Calculated properties

* CsRbPdH4 in P-4n2: r²SCAN (remark: doubtful) hole eff. mass (directional harmonic avg.) 8.813 m₀
* ordered Cd0.8Zn0.2S0.4Te0.6 in R3m: PET-MAD-S 1.6 (machine-learned potential) average volume per atom 29.7 Å³ per atom